Within MS1, Li1 S1 Se1 Y1 (space group R3m) is found to have a volume of 22 Å³/atom.

Li2CdSiSe2STe (space group Cm) (+0.8% biaxial strain in the (001) plane) was studied in DD-r2SCANH, where its calculated lowest direct bandgap equals 3.250 eV.

Ga2 In1 Pd3 Rh3 Zn3 (space group Cmm2) (at 2 GPa) was studied in r²SCAN, where its lattice constant a equals 4.356 angstrom, its b lattice parameter equals 13.07 angstrom, its cell parameter along the c axis equals 5.952 angstrom, its crystal density equals 10.57 g/cm^3, its mean nearest-neighbour distance equals 2.586 angstrom and its d_min(Ga–first shell) equals 2.549 angstrom.

Ta3AgAu2 (space group C2/m) was studied in HSE06, where its calculated bandgap equals 0.0 eV.